Relaxed structures from a DFT study of a Ge vacancy near the interface of HfO2 on Ge(001)

They can include metastable forms and reference structures, such as a clean host or a free molecule. Learned potentials proposed many of the starting structures, and made any amorphous part.

A periodic cell (Ge175H8Hf74O172, charge +4), relaxed in HSE06:
429
Lattice="11.3521 11.3521 0 -11.3521 11.3521 0 -0.0988 -0.4446 27.7928" pbc="T T T"
Ge 0.324 2.44 0.475
Ge -3.198 5.534 0.523
Ge 5.91 7.931 0.531
Ge -5.482 7.963 0.504
Ge -0.266 8.767 0.46
Ge 0.362 13.795 0.488
Ge -3.157 16.87 0.537
Ge -0.241 20.115 0.471
Ge -8.708 11.44 0.586
Ge 2.664 11.431 0.613
Ge 3.322 16.359 0.649
Ge 3.313 4.99 0.657
Ge -2.558 11.274 0.693
Ge 8.8 11.254 0.689
Ge -6.233 14.591 0.657
Ge 5.117 14.596 0.659
Ge -1.537 7.025 1.683
Ge -4.271 9.786 1.728
Ge 7.099 9.776 1.739
Ge -1.51 18.377 1.695
Ge 1.454 4.082 1.926
Ge 4.224 6.884 1.942
Ge -7.159 12.735 1.924
Ge 4.209 12.741 1.94
Ge 1.475 15.447 1.933
Ge 4.218 18.251 1.946
Ge 1.3 9.913 1.96
Ge -4.402 15.45 2.033
Ge 6.941 15.46 2.037
Ge 1.307 21.275 1.973
Ge -1.264 1.369 2.076
Ge -1.25 12.728 2.076
Ge -0.066 5.598 3.147
Ge 2.788 8.416 3.241
Ge -5.701 11.227 3.191
Ge 5.674 11.229 3.198
Ge -0.046 16.959 3.16
Ge -2.87 8.409 3.256
Ge -2.849 14.098 3.348
Ge 8.497 14.098 3.345
Ge -2.849 19.762 3.265
Ge 2.784 19.773 3.259
Ge -8.584 14.023 3.439
Ge 2.788 14.037 3.45
Ge 0.019 11.25 3.527
Ge -5.704 16.942 3.461
Ge 5.644 16.952 3.464
Ge 0.013 22.609 3.535
Ge 1.362 6.975 4.633
Ge -1.438 4.222 4.702
Ge -7.119 9.841 4.679
Ge 4.242 9.837 4.661
Ge -4.284 12.613 4.673
Ge 7.085 12.613 4.691
Ge -1.436 15.587 4.695
Ge 1.368 18.333 4.664
Ge -4.265 7.047 4.774
Ge 7.096 7.044 4.763
Ge -1.486 9.795 4.76
Ge -7.144 15.478 4.784
Ge 4.218 15.492 4.806
Ge -1.485 21.156 4.782
Ge -9.94 12.674 4.918
Ge 1.422 12.671 4.904
Ge 2.769 5.578 6.105
Ge -0.024 8.369 6.112
Ge 5.654 8.456 6.138
Ge -2.903 11.24 6.134
Ge -5.68 14.051 6.128
Ge 5.683 14.051 6.138
Ge 2.784 16.941 6.139
Ge -0.022 19.737 6.136
Ge -0.052 2.8 6.197
Ge -2.843 5.614 6.165
Ge -5.715 8.449 6.156
Ge -8.486 11.227 6.216
Ge 2.878 11.219 6.197
Ge 8.462 11.253 6.178
Ge -0.043 14.161 6.165
Ge -2.84 16.976 6.167
Ge -4.27 4.155 7.544
Ge 4.212 6.992 7.486
Ge 1.397 9.785 7.528
Ge -1.497 12.709 7.504
Ge -4.276 15.509 7.529
Ge -1.476 1.346 7.585
Ge 1.394 4.212 7.596
Ge -7.153 7.012 7.553
Ge -1.415 7.002 7.597
Ge -4.294 9.856 7.58
Ge 7.051 9.857 7.602
Ge -7.072 12.679 7.606
Ge 4.291 12.659 7.6
Ge 1.401 15.545 7.592
Ge -1.424 18.371 7.607
Ge 1.389 21.154 7.565
Ge -5.72 5.569 8.942
Ge 5.623 5.58 8.919
Ge 2.811 8.359 8.938
Ge -0.063 11.26 8.853
Ge -0.034 -0.103 8.962
Ge -2.862 2.789 9.017
Ge 2.833 2.777 8.983
Ge -0.013 5.602 9.042
Ge -8.56 8.408 9.004
Ge -2.843 8.451 8.975
Ge 8.52 8.481 9.008
Ge -5.681 11.251 9.024
Ge -2.853 14.131 8.974
Ge 2.846 14.098 8.976
Ge 0.01 16.966 9.011
Ge 5.659 11.25 9.061
Ge 1.394 1.326 10.332
Ge -4.288 7.013 10.313
Ge 7.053 7.015 10.294
Ge 1.364 12.623 10.265
Ge 4.222 4.225 10.432
Ge -7.144 9.837 10.391
Ge 4.186 9.763 10.37
Ge -1.408 9.898 10.381
Ge -4.259 12.711 10.386
Ge 7.091 12.703 10.428
Ge -1.384 15.521 10.383
Ge 4.221 15.543 10.431
Ge -1.398 4.17 10.453
Ge 1.409 7.033 10.451
Ge 9.934 9.889 10.494
Ge 1.37 18.394 10.472
Ge -2.797 5.727 11.746
Ge -5.725 8.381 11.741
Ge 2.555 11.035 11.695
Ge 0.085 14.059 11.749
Ge -2.807 17.037 11.678
Ge 0.029 2.672 11.832
Ge 5.647 8.382 11.755
Ge 0.169 8.669 11.839
Ge -8.568 11.286 11.766
Ge -2.814 11.319 11.805
Ge 5.595 14.044 11.817
Ge -5.698 14.103 11.786
Ge 2.731 5.574 11.91
Ge 8.557 11.391 11.904
Ge 2.766 16.951 11.866
Ge 0.018 19.84 11.964
O 1.324 9.936 12.529
Ge -4.04 15.421 13.01
Ge -4.127 4.106 13.086
Ge -4.319 9.905 13.061
Ge 7.018 9.924 13.084
Ge 4.006 12.556 13.109
Ge 4.27 6.938 13.229
Ge -7.148 7.008 13.243
Ge -7.196 12.734 13.173
Ge -1.366 12.743 13.242
Ge 1.314 4.14 13.319
Ge -1.346 7.144 13.313
Ge 1.365 15.5 13.272
Ge -1.443 18.358 13.29
Ge -1.335 1.371 13.445
Ge -9.898 9.967 13.367
Ge -5.459 5.657 14.325
Ge -5.345 16.954 14.27
Ge 5.396 11.118 14.436
Ge -5.82 11.21 14.431
Ge -0.568 5.141 14.484
Ge -3.157 8.38 14.529
Ge 8.225 8.379 14.497
Ge -2.244 14.685 14.511
Ge -0.512 16.452 14.472
Ge -2.303 3.344 14.555
Ge -8.15 8.792 14.619
Ge 2.635 13.881 14.649
Ge 2.622 2.553 14.71
O -4.537 7.196 14.724
O 6.806 7.225 14.677
Ge 0.246 0.122 14.963
Ge 0.079 11.685 14.984
Ge 3.732 8.25 15.237
O -6.93 10.035 15.242
O 4.194 10.041 15.281
H -5.001 11.895 15.545
H 6.158 11.885 15.53
O 1.47 12.672 15.457
O 1.474 1.371 15.558
H -0.121 5.399 15.911
O 2.139 8.2 15.923
H -0.101 16.686 15.914
O -5.497 5.24 16.049
O -5.349 16.532 15.991
O -0.318 10.528 16.132
O -2.767 3.074 16.234
O -8.677 8.453 16.227
O -3.418 8.829 16.229
O 8.054 8.803 16.217
O -7.828 14.188 16.17
O 3.454 14.16 16.152
O -2.773 14.44 16.167
O 3.048 16.955 16.349
O 3.223 5.675 16.4
O 10.923 10.806 16.424
O -2.911 5.926 16.708
O -2.882 17.395 16.672
Hf 6.675 7.114 16.816
O 4.754 8.089 16.76
Hf -4.74 7.152 16.874
O 0.113 19.255 17.008
O -6.352 8.07 17.293
O 2.269 10.682 17.448
O -6.96 11.976 17.434
Hf -3.851 15.529 17.447
Hf 1.911 18.256 17.398
Hf -3.899 4.205 17.47
Hf 2.017 6.873 17.476
Hf -7.222 9.858 17.546
O -9.185 10.697 17.471
O 8.252 11.884 17.535
O 4.388 12.077 17.516
O 5.761 14.399 17.503
Hf 4.058 4.345 17.607
Hf 4.228 10.07 17.628
O -3.048 11.85 17.606
O -5.541 14.389 17.55
Hf 3.983 15.733 17.555
Hf -8.878 12.693 17.72
O 0.306 5.92 17.836
O 6.222 10.389 17.82
Hf 2.419 12.728 17.753
O -1.107 8.579 17.87
O -5.105 10.346 17.925
O 0.29 16.985 17.855
Hf -5.024 12.444 18.014
Hf 0.388 21.058 18.033
O 2.199 3.392 18.123
Hf -3.058 9.809 18.111
Hf 8.259 9.872 18.1
O 0.345 12.367 18.105
Hf 6.364 12.553 18.081
Hf -1.434 18.082 18.122
Hf -1.632 6.673 18.202
Hf 0.431 10.054 18.153
O 2.162 14.701 18.151
O 5.824 5.723 18.319
O -5.468 5.661 18.401
O 7.469 7.833 18.503
O 0.501 1.276 18.62
Hf -1.576 1.561 18.605
O -3.578 7.728 18.584
Hf -1.539 12.825 18.727
O -1.477 20.007 18.684
O 1.786 8.423 18.819
O -0.948 3.612 18.881
O 2.903 5.713 18.897
O 7.94 14.01 18.93
O -3.025 16.671 18.929
O 2.824 17.017 18.895
O 1.977 19.679 18.854
O -3.035 5.199 19.035
O -3.292 14.088 18.961
O -0.867 14.774 19.016
O -1.411 10.699 19.139
O 9.89 10.95 19.158
Hf 0.863 4.31 19.256
Hf 0.883 15.69 19.312
O -7.259 9.916 19.578
O 4.107 9.867 19.613
O -8.447 12.532 19.78
O 2.816 12.528 19.79
O -10.434 10.303 19.92
O -5.542 12.277 19.897
O 5.745 12.253 19.947
O -7.065 15.111 19.877
O 4.269 15.094 19.894
Hf -4.581 17.86 19.925
Hf -4.531 6.444 19.988
O 7.633 10.198 20.035
O 0.995 10.533 20.033
O -1.161 6.517 20.11
O -3.629 10.175 20.082
O -1.056 17.483 20.116
Hf -2.294 15.467 20.438
Hf -2.331 3.924 20.522
O -5.346 8.162 20.565
O 5.979 8.181 20.609
Hf 1.044 0.888 20.671
O -1.445 1.787 20.682
Hf -8.849 9.147 20.702
Hf -5.56 10.252 20.727
O 1.173 2.952 20.773
Hf 2.455 9.142 20.76
O -1.202 12.718 20.77
O 1.24 14.289 20.816
Hf 3.418 16.792 20.846
Hf 3.41 5.428 20.856
O 1.261 5.497 20.926
Hf 5.773 10.264 20.856
Hf -6.875 13.43 20.925
Hf 4.378 13.413 20.905
O 1.264 16.841 21.024
Hf 9.347 10.348 21.091
Hf -1.948 10.509 21.213
Hf 1.156 12.276 21.181
O 3.365 7.363 21.298
O -3.503 16.872 21.316
O 3.364 18.717 21.328
O -3.525 5.38 21.376
O -5.988 5.775 21.499
O 5.364 5.785 21.477
O -0.89 4.393 21.834
Hf -0.419 6.703 21.928
O -0.923 15.383 21.931
Hf -0.372 18.113 21.93
O -1.914 19.867 21.858
O 0.889 8.305 22.031
O -1.897 8.64 21.966
O -9.335 10.877 22.02
O -3.303 14.46 22.008
O 0.857 19.721 22.015
O -3.318 3.029 22.146
O 4.169 9.544 22.112
O -7.175 9.579 22.061
O 2.067 10.727 22.192
O 10.881 11.228 22.161
O -5.942 11.73 22.302
Hf 5.115 7.739 22.445
Hf -6.217 7.776 22.421
O -0.372 11.025 22.41
O 8.286 11.496 22.411
O 5.4 11.703 22.408
O 3.046 13.016 22.395
O -8.161 13.129 22.447
O 2.999 4.415 22.532
O -3.043 11.659 22.46
O -6.022 14.514 22.544
O 3.028 15.739 22.526
Hf 0.97 3.963 22.584
O 5.273 14.43 22.567
Hf 0.993 15.316 22.607
O -4.623 9.33 22.721
O 6.727 9.3 22.737
Hf -4.597 15.909 22.749
Hf -1.789 1.794 22.8
Hf -4.656 4.499 22.802
Hf -1.753 13.339 22.81
O 0.392 13.335 23.205
O 0.266 2.103 23.299
Hf -7.736 11.265 23.34
O -1.819 6.478 23.412
O -4.601 6.787 23.368
O 6.747 6.76 23.373
O -1.798 17.811 23.384
Hf 0.627 21.255 23.357
O 0.722 5.791 23.515
Hf 0.651 9.7 23.515
Hf 3.643 11.211 23.459
O 0.689 17.156 23.508
Hf -2.992 8.203 23.687
Hf 8.352 8.174 23.67
Hf -4.614 11.181 23.874
Hf 6.765 11.156 23.951
Hf -7.551 14.596 23.972
Hf 3.796 14.606 23.991
O -8.91 9.8 24.249
O -6.772 7.514 24.342
O -0.998 20.408 24.332
O -1.859 3.362 24.44
O 4.583 7.471 24.371
O 2.497 9.751 24.379
O -1.792 14.76 24.439
O -0.988 8.972 24.51
O 1.783 3.678 24.627
O 9.397 12.223 24.639
O 1.755 15.019 24.626
O -4.028 4.678 24.694
O -6.374 10.502 24.685
O -1.794 12.33 24.661
O -3.983 16.017 24.662
O 4.836 16.104 24.735
O 4.85 4.733 24.789
O 5.028 10.446 24.762
O 8.011 9.846 24.936
O -3.323 9.933 24.884
O -8.329 12.758 24.88
O 3.034 12.753 24.891
O -4.389 12.948 24.892
O 6.886 12.946 24.936
O -11.011 11.181 25.043
Hf -2.06 5.376 25.078
O 0.396 11.117 25.141
Hf -2.028 16.751 25.086
Hf 1.041 1.738 25.184
Hf 1.032 13.032 25.19
Hf -5.283 6.342 25.3
Hf 6.074 6.293 25.31
Hf 1.411 5.695 25.466
O -3.26 7.041 25.493
Hf 1.428 17.077 25.458
O -3.231 18.392 25.471
Hf -7.731 8.85 25.601
Hf 9.801 10.521 25.608
Hf -1.547 10.567 25.617
Hf 3.651 8.779 25.691
O 2.167 7.467 25.82
Hf 8.485 13.647 25.818
Hf -2.83 13.654 25.818
O 2.166 18.858 25.765
O -0.397 5.669 26.143
O -0.37 17.068 26.155
O -0.36 2.327 26.627
O -0.311 13.695 26.641
O -6.135 7.838 26.667
O 5.259 7.788 26.693
O -2.76 4.113 26.943
O 2.557 4.825 26.883
O -2.718 15.477 26.936
O 2.593 16.222 26.865
H 0.324 7.943 26.956
O 8.599 11.825 27.02
O -2.742 11.857 27.021
H -5.873 13.756 27.035
H 5.481 13.758 27.038
H 0.365 19.308 26.967
O -8.052 9.976 27.216
O 3.357 9.941 27.29
O -4.676 6.061 27.604
O -1.463 9.699 27.6
O 9.904 9.68 27.596
O -9.851 12.247 27.552
O 1.542 12.251 27.566
O -4.626 17.396 27.615

A periodic cell (Ge175H8Hf74O172, charge +3, net moment 1 μB), relaxed in HSE06:
429
Lattice="11.3521 11.3521 0 -11.3521 11.3521 0 -0.0988 -0.4446 27.7928" pbc="T T T"
Ge 0.332 2.436 0.472
Ge -3.185 5.533 0.514
Ge 5.905 7.934 0.52
Ge -5.47 7.96 0.497
Ge -0.26 8.77 0.458
Ge 0.37 13.796 0.475
Ge -3.164 16.869 0.532
Ge -0.247 20.107 0.476
Ge 3.31 4.995 0.648
Ge -8.703 11.434 0.593
Ge 2.67 11.429 0.609
Ge 3.326 16.359 0.644
Ge -2.549 11.277 0.68
Ge 8.803 11.256 0.68
Ge -6.235 14.594 0.655
Ge 5.117 14.591 0.659
Ge -1.53 7.027 1.684
Ge -4.261 9.789 1.724
Ge 7.095 9.778 1.733
Ge -1.522 18.371 1.705
Ge 1.457 4.084 1.923
Ge 4.222 6.887 1.938
Ge -7.154 12.738 1.93
Ge 4.208 12.738 1.944
Ge 1.475 15.446 1.928
Ge 4.226 18.249 1.941
Ge 1.304 9.914 1.962
Ge -4.406 15.452 2.035
Ge 6.946 15.458 2.029
Ge 1.304 21.266 1.973
Ge -1.262 1.368 2.073
Ge -1.245 12.731 2.069
Ge -0.06 5.6 3.15
Ge 2.787 8.416 3.248
Ge -5.688 11.231 3.194
Ge 5.67 11.224 3.204
Ge -0.052 16.949 3.164
Ge -2.863 8.412 3.256
Ge -2.847 14.096 3.347
Ge 8.495 14.093 3.344
Ge -2.866 19.76 3.271
Ge 2.785 19.766 3.255
Ge -8.58 14.032 3.444
Ge 0.02 11.252 3.527
Ge 2.782 14.034 3.451
Ge -5.709 16.946 3.463
Ge 5.647 16.945 3.462
Ge 0.005 22.6 3.534
Ge 1.362 6.977 4.646
Ge -1.438 4.218 4.696
Ge -7.117 9.841 4.668
Ge 4.237 9.836 4.675
Ge -4.27 12.613 4.687
Ge 7.079 12.61 4.696
Ge -1.436 15.576 4.709
Ge 1.364 18.328 4.66
Ge -4.263 7.046 4.769
Ge 7.079 7.047 4.781
Ge -1.481 9.797 4.769
Ge 9.85 9.802 4.789
Ge -7.147 15.492 4.801
Ge 4.215 15.488 4.806
Ge -9.934 12.663 4.904
Ge 1.42 12.669 4.913
Ge 2.768 5.595 6.136
Ge -0.024 8.371 6.129
Ge -5.717 8.451 6.143
Ge 5.673 14.042 6.146
Ge -5.678 14.055 6.132
Ge 2.776 16.935 6.137
Ge -0.027 19.735 6.131
Ge -0.05 2.782 6.177
Ge -2.842 5.611 6.16
Ge 5.63 8.453 6.17
Ge -8.478 11.227 6.212
Ge -2.885 11.244 6.159
Ge 2.871 11.216 6.215
Ge 8.435 11.24 6.196
Ge -0.045 14.145 6.191
Ge -2.846 16.974 6.17
Ge -4.271 4.151 7.537
Ge -7.158 7.015 7.534
Ge -4.277 15.508 7.539
Ge -1.472 1.332 7.567
Ge 1.391 4.185 7.583
Ge -1.421 6.994 7.602
Ge 4.18 7.023 7.558
Ge 1.392 9.785 7.56
Ge -4.299 9.852 7.575
Ge 7.01 9.862 7.645
Ge -7.062 12.674 7.612
Ge -1.471 12.687 7.565
Ge 4.28 12.657 7.624
Ge 1.4 15.542 7.605
Ge -1.429 18.373 7.604
Ge 1.392 21.152 7.554
Ge -5.73 5.573 8.92
Ge 5.617 5.58 8.932
Ge -0.036 11.23 8.941
Ge -0.031 -0.111 8.953
Ge -2.86 2.766 8.991
Ge 2.837 2.772 8.985
Ge -0.025 5.558 9.021
Ge -8.557 8.411 8.994
Ge 2.761 8.388 9.037
Ge -2.851 8.451 8.973
Ge 8.511 8.476 9.011
Ge -5.663 11.255 9.034
Ge -2.853 14.134 8.989
Ge 2.834 14.092 9.001
Ge -0.001 16.969 9.011
Ge 5.589 11.234 9.13
Ge 1.392 1.321 10.327
Ge -4.306 7.01 10.297
Ge 7.041 7.02 10.305
Ge 1.371 12.645 10.35
Ge -1.416 4.143 10.441
Ge 4.224 4.217 10.444
Ge -7.141 9.837 10.383
Ge -1.419 9.847 10.432
Ge -4.23 12.696 10.412
Ge 7.101 12.693 10.411
Ge -1.392 15.536 10.394
Ge 4.227 15.557 10.421
Ge 1.333 6.992 10.472
Ge 4.068 9.823 10.539
Ge 9.941 9.878 10.485
Ge 1.372 18.397 10.458
Ge -2.865 5.664 11.72
Ge -5.721 8.387 11.739
Ge -2.821 17.038 11.692
Ge 0.023 2.664 11.829
Ge 5.631 8.39 11.76
Ge -8.565 11.286 11.761
Ge -5.678 14.103 11.792
Ge 0.03 14.064 11.779
Ge 5.688 14.118 11.784
Ge 2.724 5.573 11.91
Ge -0.037 8.435 11.914
Ge -2.745 11.357 11.851
Ge 8.565 11.378 11.888
Ge 2.759 16.954 11.854
Ge 2.643 11.331 11.995
Ge 0.02 19.83 11.962
Ge -4.298 9.922 13.035
Ge -4 15.386 13.037
Ge -4.122 4.111 13.115
Ge 7.039 9.909 13.074
Ge 4.29 6.922 13.229
Ge -7.159 7.01 13.229
Ge -7.185 12.729 13.166
Ge 4.23 12.751 13.173
Ge 1.316 4.129 13.316
Ge -1.486 7.005 13.302
O 1.592 10.676 13.331
Ge 1.368 15.502 13.257
Ge -1.43 18.337 13.294
Ge -1.335 1.349 13.437
Ge -9.893 9.964 13.359
Ge -1.216 12.637 13.358
Ge -5.489 5.653 14.333
Ge -5.314 16.942 14.265
Ge -5.808 11.2 14.42
Ge -0.581 5.091 14.484
Ge -3.196 8.361 14.507
Ge 8.25 8.372 14.493
Ge 5.488 11.152 14.455
Ge -2.186 14.592 14.508
Ge -0.51 16.423 14.474
Ge -2.3 3.307 14.561
Ge -8.147 8.794 14.616
Ge 0.572 11.425 14.641
Ge 2.72 13.958 14.644
Ge 2.631 2.546 14.699
O -4.602 7.211 14.729
O 6.826 7.222 14.674
Ge 0.255 0.118 14.959
Ge 3.781 8.286 15.21
O -6.921 10.031 15.24
O 4.261 10.074 15.263
O 1.634 12.695 15.404
H -4.998 11.896 15.533
O 1.482 1.369 15.553
H 6.308 11.822 15.572
H -0.148 5.397 15.905
O 2.196 8.22 15.905
O 0.02 10.434 15.929
H -0.096 16.695 15.908
O -5.328 16.535 15.993
O -5.517 5.247 16.063
O -2.761 3.067 16.247
O -8.687 8.477 16.225
O -3.442 8.833 16.205
O 8.079 8.81 16.214
O -7.82 14.193 16.159
O 3.51 14.238 16.169
O -2.733 14.438 16.178
O 3.245 5.679 16.38
O 10.925 10.826 16.428
O 3.051 16.995 16.354
O -2.923 5.943 16.69
O 4.794 8.114 16.741
O -2.866 17.402 16.666
Hf 6.692 7.118 16.811
Hf -4.755 7.166 16.875
O 0.097 19.286 17.023
O -6.369 8.071 17.315
Hf 2.036 6.889 17.442
O 2.329 10.713 17.444
O -6.955 11.989 17.428
Hf -3.827 15.532 17.42
Hf 1.905 18.28 17.398
Hf -3.877 4.225 17.474
Hf -7.223 9.869 17.541
O -9.182 10.712 17.478
O 8.271 11.896 17.524
O 4.429 12.101 17.461
O -5.526 14.4 17.534
O 5.789 14.424 17.527
Hf 4.073 4.356 17.59
Hf 4.258 10.09 17.606
O -3.052 11.855 17.56
Hf 2.443 12.764 17.648
Hf 4.005 15.774 17.558
Hf -8.87 12.708 17.713
O 0.314 5.945 17.81
O -1.116 8.62 17.77
O 6.25 10.396 17.845
O -5.108 10.354 17.915
O 0.289 17.011 17.86
Hf 0.442 10.105 18.007
O 0.355 12.368 18.016
Hf -5.017 12.455 17.997
Hf 0.387 21.086 18.046
O 2.207 3.406 18.108
Hf -3.058 9.822 18.078
Hf 8.278 9.884 18.093
Hf 6.386 12.57 18.064
O 2.167 14.719 18.136
Hf -1.436 18.104 18.131
Hf -1.618 6.719 18.163
O 5.823 5.748 18.315
O -5.442 5.679 18.41
O 7.512 7.829 18.497
O 0.519 1.289 18.619
Hf -1.552 1.575 18.582
O -3.569 7.747 18.568
Hf -1.524 12.835 18.657
O -1.463 20.022 18.745
O 1.808 8.442 18.766
O -0.93 3.622 18.864
O 2.907 5.722 18.875
O 7.967 14.021 18.935
O -3.281 14.082 18.944
O -3.019 16.664 18.918
O 2.823 17.046 18.893
O 1.977 19.705 18.857
O -2.993 5.221 19.03
O -0.853 14.779 18.992
O -1.398 10.716 19.069
O 9.915 10.964 19.129
Hf 0.876 4.336 19.233
Hf 0.892 15.699 19.296
O -7.251 9.934 19.575
O 4.127 9.886 19.593
O 2.831 12.555 19.735
O -8.438 12.549 19.778
O -10.433 10.328 19.936
O -5.531 12.291 19.884
O 5.759 12.271 19.927
O -7.052 15.123 19.863
O 4.273 15.13 19.866
Hf -4.565 17.862 19.915
Hf -4.5 6.463 19.987
O 7.665 10.212 20.035
O 1.007 10.55 19.957
O -1.145 6.642 20.07
O -3.611 10.192 20.057
O -1.058 17.482 20.118
Hf -2.287 15.452 20.419
Hf -2.326 3.912 20.508
O -5.33 8.178 20.556
O 6.004 8.192 20.592
Hf 1.058 0.919 20.681
O -1.408 1.794 20.672
Hf -8.839 9.169 20.699
Hf 2.453 9.159 20.697
Hf -5.543 10.268 20.712
O -1.187 12.717 20.717
O 1.193 2.985 20.754
Hf 3.421 5.446 20.833
Hf 5.791 10.275 20.829
O 1.251 14.296 20.798
Hf 3.425 16.818 20.836
O 1.272 5.531 20.903
Hf -6.863 13.444 20.912
Hf 4.374 13.434 20.851
O 1.268 16.85 21.016
Hf 9.392 10.322 21.062
Hf 1.179 12.272 21.101
Hf -1.919 10.536 21.161
O 3.382 7.383 21.257
O -3.491 16.864 21.302
O 3.372 18.738 21.328
O -3.516 5.369 21.366
O -5.977 5.795 21.489
O 5.375 5.795 21.463
O -0.874 4.456 21.775
Hf -0.414 6.738 21.891
O -0.915 15.362 21.917
Hf -0.365 18.118 21.923
O -1.899 19.852 21.854
O 0.904 8.329 21.999
O -1.881 8.675 21.95
O -9.325 10.893 22.025
O -3.294 14.453 21.996
O 0.865 19.729 22.009
O -3.292 3.025 22.147
O -7.16 9.597 22.053
O 4.185 9.556 22.084
O 2.08 10.741 22.141
O 10.889 11.224 22.162
O -5.926 11.745 22.29
Hf -6.203 7.792 22.411
Hf 5.125 7.752 22.422
O -0.356 11.057 22.38
O 8.317 11.472 22.399
O -3.023 11.662 22.428
O 5.431 11.702 22.389
O 3.073 13.022 22.363
O -8.148 13.14 22.434
O 3 4.436 22.515
O 5.292 14.431 22.524
O -6.019 14.532 22.536
O 3.039 15.741 22.5
Hf 0.969 3.997 22.56
Hf 1.004 15.317 22.591
O -4.612 9.344 22.707
O 6.739 9.294 22.735
Hf -4.581 15.911 22.735
Hf -1.781 1.766 22.78
Hf -4.652 4.502 22.795
Hf -1.728 13.338 22.788
O 0.282 2.111 23.247
O 0.404 13.353 23.21
Hf -7.719 11.277 23.334
O -1.808 6.501 23.384
O -4.581 6.803 23.351
O 6.754 6.76 23.36
Hf 3.659 11.216 23.413
O -1.791 17.805 23.38
Hf 0.646 21.257 23.358
O 0.725 5.816 23.5
Hf 0.662 9.725 23.478
O 0.699 17.156 23.497
Hf -2.975 8.226 23.663
Hf 8.361 8.174 23.664
Hf -4.595 11.194 23.855
Hf 6.776 11.153 23.931
Hf 3.819 14.604 23.95
Hf -7.556 14.613 23.955
O -8.886 9.802 24.241
O -6.749 7.527 24.335
O 2.505 9.768 24.346
O -0.981 20.407 24.329
O -1.817 3.374 24.428
O 4.593 7.487 24.352
O -1.794 14.765 24.426
O -0.969 8.99 24.487
O 1.775 3.695 24.605
O 9.446 12.23 24.637
O -1.8 12.332 24.64
O 1.786 15.031 24.611
O -3.994 4.688 24.68
O -6.354 10.519 24.677
O 5.035 10.457 24.742
O -3.986 16.02 24.655
O 4.884 16.108 24.666
O 4.838 4.745 24.792
O -3.307 9.944 24.87
O 8.03 9.853 24.927
O -8.34 12.776 24.866
O 3.058 12.761 24.86
O 6.933 12.949 24.906
O -4.392 12.958 24.882
Hf -2.036 5.393 25.047
O -10.988 11.181 25.038
Hf 1.029 1.754 25.148
O 0.408 11.135 25.119
Hf -2.026 16.75 25.082
Hf 1.06 13.044 25.174
Hf 6.072 6.299 25.296
Hf -5.253 6.355 25.282
Hf 1.42 5.714 25.449
Hf 1.439 17.077 25.446
O -3.243 7.055 25.475
O -3.228 18.395 25.463
Hf -7.717 8.854 25.598
Hf 9.818 10.52 25.604
Hf -1.528 10.576 25.602
Hf 3.66 8.8 25.666
O 2.179 7.485 25.8
Hf -2.829 13.658 25.799
Hf 8.524 13.659 25.803
O 2.183 18.858 25.751
O -0.386 5.69 26.13
O -0.36 17.062 26.141
O -0.348 2.326 26.621
O -0.29 13.701 26.625
O -6.12 7.838 26.66
O 5.256 7.793 26.68
O -2.741 4.117 26.934
O 2.552 4.838 26.875
O -2.718 15.478 26.931
O 2.612 16.226 26.854
H 0.338 7.946 26.957
O 8.616 11.827 27.01
O -2.729 11.863 27.009
H -5.869 13.755 27.035
H 5.474 13.751 27.037
H 0.353 19.289 26.973
O -8.045 9.975 27.218
O 3.361 9.949 27.274
O -4.658 6.063 27.592
O -1.451 9.704 27.588
O 9.908 9.675 27.593
O -9.848 12.236 27.564
O 1.553 12.25 27.562
O -4.629 17.399 27.606
